When HgPu2F7 (P-1) is calculated with r2SCAN+U, the density of states at the Fermi energy is 0.76 per eV per atom. When YNb2Ga2 (I4/mmm) is calculated with r²SCAN, the density of states at the Fermi energy is 1.02 per eV per atom.